4H-SiC, Si–Cl complex (Si_C–Cl_C), 4H crystal, complex on hexagonal (h) and cubic (k) carbon sites, Q = +2, electron spin 1/2, roughly Cs geometry by DD-PBE0 on HSE06 geometries → total carbon spin population 0.27 electrons, total chlorine spin population 0.02 electrons, total silicon spin population 0.71 electrons
C (Fd3̄m, #227), S–Mg complex (S_C–Mg_C), charge state +1, total spin 1/2, approximate point group C3v by DD-PBE0 on HSE06 geometries → total carbon spin population 0.84 electrons, total magnesium spin population 0.06 electrons, total sulfur spin population 0.10 electrons